Simulation summary

silicon (100) (clean p(2×2) asymmetric-dimer starting surface, HCl uptake 3.4 nm⁻²), recoil ejection of H from the surface, H atom 0.52 Å below the topmost atom, with 1 H-Si bond to the surface, recoil along the outward surface normal, 1.18 nm² cell, 0 K
functional: r2SCAN
interatomic distance in the H–Si bond to the surface before momentum transfer: 1.49 Å
net atomic charge from Bader analysis of the H atom about to be kicked: -0.60 e